DFT results

[PET-MAD-S 1.6 (machine-learned potential)] ordered AlP0.5As0.5 (P-4m2), +3.6% shear strain between [100] and [001]: lowest zone-center optical phonon frequency (negative if imaginary) = 128.3 cm^-1
[PBE] HfO2 (P42/nmc), at 10 GPa (remark: doubtful): lowest zone-center optical phonon frequency (negative if imaginary) = 109.7 cm^-1
[PET-OMat-S+D3(BJ) (machine-learned potential)] AlB2P2Sb (P3m1): lowest zone-center optical phonon frequency (negative if imaginary) = 93.13 cm^-1
[PBEsol] KIn2Ga (F-43m): lowest zone-center optical phonon frequency (negative if imaginary) = 61.40 cm^-1
[PBEsol] HgZn3S2Se2 (P3m1): lowest zone-center optical phonon frequency (negative if imaginary) = 30.18 cm^-1
[PBE] Tl6Sb5Bi (P-4m2): lowest zone-center optical phonon frequency (negative if imaginary) = 12.78 cm^-1
[PBE] YGaAl2N4 (P3m1), -1% uniaxial strain along [0001]: lowest zone-center optical phonon frequency (negative if imaginary) = 70.40 cm^-1, average ε∞ = 5.934, direction-averaged n(0) = 2.436, ne − no = -0.097
[PET-OMAD-S (machine-learned potential)] InGaAl2N4 (P3m1): lowest zone-center optical phonon frequency (negative if imaginary) = 82.60 cm^-1
[r²SCAN+D3(BJ)-ATM] ordered Sn0.25Si0.75O2 (Immm): lowest zone-center optical phonon frequency (negative if imaginary) = 64.73 cm^-1
[PET-OMat-S+D3(BJ) (machine-learned potential)] KCuH3 (I4/mcm), -2.4% uniaxial strain along [110]: lowest zone-center optical phonon frequency (negative if imaginary) = 95.94 cm^-1
[PBEsol] Mg2Zn2TeSe3 (R3m): lowest zone-center optical phonon frequency (negative if imaginary) = 31.79 cm^-1
[PET-OMat-S (machine-learned potential)] wurtzite cadmium selenide, +0.75% shear strain between [11-20] and [1-100]: lowest zone-center optical phonon frequency (negative if imaginary) = 37.19 cm^-1